Computed values

Within r²SCAN, F on O's site in amorphous Ga2O3 (at an O site originally bonded to Ga at 1.85 Å, Ga at 1.85 Å, Ga at 1.96 Å) (remark: a learned potential made the glass; not checked against measurements; one site in one model) is found to have a Fermi level, counted upwards from the conduction band minimum, at which the ion takes two electrons and parts into a neutral O vacancy and a distant ion (charge +1) of 0.25 eV.

a single Co adatom on I-covered Pt(111) (θ_I = 0.25 ML) was studied in r2SCAN+rVV10 (remark: this method missed its lab check on metal adatoms; the adatom is metastable, as it's lower once it enters or rearranges the surface; the slab's magnetism may be an artefact; the added element's arrangement is assumed), where its adatom binding energy relative to the free atom (negative = bound) equals -4.610 eV.